First-principles data

r²SCAN+SOC gives the neutral Pd vacancy (site 1 of 5) in AgHfPd14 (space group No. 123) (32-atom cell) a DOS near EF (about ±0.4 eV) of 1.005 states/eV per atom.
BLYP predicts that an Ir-for-Al substitution in B2 iron monoaluminide (1 in 16) has a DOS near EF (about ±0.4 eV) of 1.122 states/eV per atom, a spin polarisation near the Fermi level of -46.54 %, a M_tot per cell of 10.18 μ_B and a largest on-site spin moment of 0.732 μ_B.
AM05 predicts that a Mg-for-La substitution in rhombohedral perovskite CuLaO3 (12.5% Mg) (remark: doubtful) has a DOS near EF (about ±0.4 eV) of 0.281 states/eV per atom.
r²SCAN+SOC predicts that Ca substituting for La in LaCu2Zn4 (space group I4/mmm) (1 in 4) has a DOS near EF (about ±0.4 eV) of 0.286 states/eV per atom.